Computed values

## GaCu₂Ba₂ in R-3m
r²SCAN+rVV10 results
magnetic moment: 0.08 μB per atom

## (010)-oriented orthorhombic TiGdO₃ surface, terminated by GdO over O
DFT-r2SCAN results
work function: 3.06 eV

## (010)-oriented C₄H₁₂CaO₁₀ surface in P-1, terminated by H over H and H
r²SCAN+rVV10 results
tensile surface stress averaged over directions: 0.2 N/m

## (01-2)-oriented C₁₈H₂₀Cu₂I₂N₂O₄S₂ surface in P-1, terminated by H over H, O, C, H, H, HI, CH, H, C₂OH and CNS
r²SCAN+rVV10 results
surface energy: 0.13 J/m²

## (111)-oriented perovskite PdEuH₃ surface, terminated by EuH₃ over Pd
DFT-r2SCAN results
work function: 1.90 eV

## Ca2TiO4 in Pnma, (010) surface, ending in half a plane of Ca over O, from the bulk band edges
DFT-r2SCAN results
ionization energy: 5.80 eV

## CdZn4Se5 in I-4m2, Zn vacancy, site 4e at 0 0 0.39, in the growth that favours it most
r²SCAN with HSE06 band edges results
remark: further charges may be stable
formation energy with Fermi level at valence band top (charge +3): 1.86 eV
formation energy with Fermi level at valence band top (charge +2): 1.62 eV
formation energy with Fermi level at valence band top (charge 0): 2.23 eV
formation energy with Fermi level at valence band top (charge -1): 2.39 eV
formation energy with Fermi level at valence band top (charge -2): 3.32 eV

## MgSc2O4 in Fd-3m, (111) surface, ending in half a plane of Sc over Mg, from the bulk band edges
DFT-r2SCAN results
electron affinity: 0.10 eV